Calculated properties

a-O66.67Ti33.33, substitutional palladium on the titanium site (Pd_Ti), site average by HSE06 (remark: this method missed its lab check; a learned potential made the glass; only 3 of 6 sites gave a value) -> Et − EV, vertical transition -2 → -3 4.30 eV, -2 → -3 charge transition level below the conduction band bottom, atoms fixed in the relaxed structure of charge state -2 -0.07 eV